compound & space group & method & adsorption energy of H less that of CO by RPBE [eV] \\
\hline
Sr2Pt4SbAs2 & I-4m2 & RPBE & 0.96 \\